First-principles data

[r2SCAN+D3(BJ)-ATM] YScCu (No. 107), (110)-oriented surface, 14.1 Å film: calculated energy band gap = 0.0 eV
[DFT (LDA)] MnNb2S6 (C2/m), sheet, 2 layers (remark: not the ground state): magnetization M = 0.3 Bohr magnetons per atom
[hybrid DFT (HSE06)] La3Ag2Zn (No. 123), (110)-oriented surface, 7.9 Å film: electronic density of states near the Fermi level (within about 0.2 eV) = 0.790 states/eV per atom
[hybrid DFT (HSE06)] ScAlCl6 (No. 146), sheet, 2 layers: valence band maximum below the vacuum level = 8.9 eV
[hybrid DFT (HSE06)] K2NiTe2 (No. 12): average electron effective mass = 0.50 m₀
[optPBE-vdW] CaIr2Zn4 (No. 139), neutral iridium monovacancy, 28-atom cell: electronic density of states near the Fermi level (within about 0.4 eV) = 0.537 states/eV per atom
[r2SCAN+SOC] Sn3Si5C6Ge2 (P1), Sb substituting for Si (site 5 of 5), 1 in 10 (remark: doubtful: the cells may differ in a second way, such as a distortion that only some of them made, so their differences needn't come from the stated change): electronic density of states near the Fermi level (within about 0.4 eV) = 0.135 states/eV per atom
[SOGGA11] Ti2TaAlC2 (No. 164), silicon dopant on a carbon site (next to 3 Ta and 3 Ti), 1 in 16: electronic density of states near the Fermi level (within about 0.4 eV) = 0.361 states/eV per atom
[HSE12] KBiSTe (No. 160), (11-20)-oriented surface, 8.6 Å film: calculated energy band gap = 2.6 eV
[DFT-PBEsol] Ti3Mo2Pt (No. 123): formation energy per atom = -0.4 eV/atom
[hybrid DFT (HSE06)] Co8Ga (I4/mmm), (001) surface, 5.2 Å film (remark: doubtful: it includes the strain energy of another functional's geometry): γ_surf = 1.6 J m-2
[hybrid DFT (HSE06)] Ir3NiB3 (No. 148): electronic density of states near the Fermi level (within about 0.4 eV) = 0.271 states/eV per atom
[DFT (r2SCAN)] LaY2In3 (No. 123), (110)-oriented surface, 5.3 Å film: γ_surf = 0.9 J m-2
[r2SCAN+SOC] PtAs (No. 164), neutral platinum monovacancy, 36-atom cell, As-rich (remark: doubtful: it includes the strain energy of another functional's geometry): formation enthalpy = 1.8 eV
[hybrid DFT (HSE06)] ordered Sn0.375Si0.125Ge0.5 (No. 38), neutral germanium antisite on the silicon site, 32-atom cell, from the pure elements (remark: doubtful: it includes the strain energy of another functional's geometry): formation enthalpy = -0.2 eV
[DFT-PBEsol] SrLa3Rh8 (No. 160), neutral lanthanum monovacancy (next to 1 La, 12 Rh and 3 Sr), 36-atom cell, from the pure elements: formation enthalpy = 3.4 eV